Computed values

## ordered CdSe0.5S0.5 (space group I-42d), temperature: 300, bands: hse06, carriers: electrons, doping: 19
perturbation theory (r2SCAN) results
clamped-ion permittivity ε_∞ used for AMSET transport calculations: 6.0

## Mg2Sn2As3P (space group C2)
perturbation theory (r2SCAN) results
clamped-ion permittivity ε_∞ used for AMSET transport calculations: 9.3